Within ωB97M-V/SMD//B3LYP-D4, the second intermediate in the aqueous cleavage of the Si-N bond of Si(NH2)3-NH2 (a cluster model of silicon nitride) by HF2⁻ with NH4⁺ (3 further explicit waters, etchant at 1 mol/L, its parts already together, associative path; at this point: adduct) is found to have a Wiberg bond order (WBO) of the silicon–nitrogen bond to the leaving group of 0.79 and an IAO charge on the leaving N of -1.01 e. The complex formed by a Na-on-Zn substitution and a Si-on-Zn substitution in wurtzite zinc oxide (P63mc, #186) (charge +1, C1 symmetry, local vibrational mode: the 2nd highest of 4) was studied in r2SCAN, where its fractional contribution of the defect's silicon atom to the kinetic energy of the mode equals 0.44, its fraction of the mode's kinetic energy on an O atom 1.67 Å from the defect's Si (larger fraction of 2 such atoms) equals 0.36, its proportion of the vibrational mode's kinetic energy carried by an O neighbour 1.67 Å away from the Si of the defect (lesser share of 2 such neighbours) equals 0.15 and its polar angle θ of the displacement relative to c (defect Si) equals 80 degrees.